First-principles data

2H-MoS₂, carriers: electrons
functional: PBEsol, with the gap widened to HSE06's
electronic permittivity with the gap widened to HSE06's: 10.8
static permittivity with the gap widened to HSE06's: 10.9